Crystal; Space group; Method; Bulk modulus B_0 [GPa]; measured
monoclinic NbWSi₄; #11; PET-MAD-S 1.6 (machine-learned potential); 176; -
orthorhombic CaZn₃Cu₂; #65; MACE-MPA-0 (machine-learned potential); 65; -
SiGeO4; Cmmm; r2SCAN; 283; -
trigonal Cd₂Hg₂TeSe₃; #156; Stillinger-Weber (force field); 50; -
zinc-blende GaP; F-43m; PBE; 75; bulk modulus = 89.3 GPa
rhombohedral LiAgTa₂O₆; #155; SevenNet-l3i5 (machine-learned potential); 144; -
monoclinic InGaPAs; #6; PBEsol; 68; -
MoSeTe; P63mc; rev-vdW-DF2; 46; -
cubic cadmium selenide; #216; PBEsol; 52; CdSe (P63mc): bulk modulus = 53 GPa
cubic Li₂CdCl₄; #227; SevenNet-l3i5 (machine-learned potential); 29; -
cubic argentous oxide; #224; MACE-MPA-0 (machine-learned potential); 61; -
defect chalcopyrite zinc aluminum selenide; -; LDA; 48; bulk modulus = 43.7 GPa (defect chalcopyrite, second-order Birch-Murnaghan fit, high-pressure X-ray diffraction)